Simulation summary

## amorphous In-Ga-Zn oxide (In:Ga:Zn = 5:1:3), O atom (bonded to 3 In and 1 Zn; 3.21 Å from the defect) at interstitial H (charge +1; as a hydroxyl; nearest metals In at 2.5 Å, In at 2.6 Å, Zn at 2.6 Å, In at 2.7 Å and Zn at 2.7 Å)
r²SCAN results
remark: such values missed their lab check; a learned potential made the glass
oxygen-17 quadrupolar coupling C_Q: 1.93 MHz
electric-field-gradient (EFG) asymmetry η: 0.56

## BF3 adsorbed on the fluorinated m-ZrO2(-111) surface with a surface F density of 18.0 nm⁻², molecular adsorption, coverage 0.75 nm⁻²
RPBE-D3//r²SCAN+rVV10 results
remark: not checked against measurements; the surface is metastable, as it has a lower form; a bond of the surface opens
binding energy to the surface (negative if bound): -0.03 eV

## Ga_i in amorphous La2Si2O7, Fermi level at the middle of the band gap
PBEsol on r²SCAN geometries results
remark: not checked against measurements; a learned potential made the glass
equilibrium charge state: 3 e

## acid hydrolysis of the In–N bond in the InN cluster model InCl2(H2O)-NH2 by aqueous H3O⁺, extra explicit H2O: 3, etchant: 1 mol/L, reaction type: hydrolysis
ωB97M-V/C-PCM//B3LYP-D4 results
remark: this method missed its lab check; includes the metal's uptake of water; the metal may hold too few waters
ΔGPC relative to isolated reactants (T = 25 °C): -33.5 kJ mol⁻¹